DFT results

tetragonal Ba2Cu3AuSb4 (112) (space group P-4m2, No. 115), CuSb-terminated, with Ba2CuAuSb2 beneath by r²SCAN → WF 3.88 eV
hexagonal Mn3SbTe3 (10-10) (space group P63/m, No. 176), Te-terminated, with Sb beneath by r2SCAN+rVV10 → WF 4.90 eV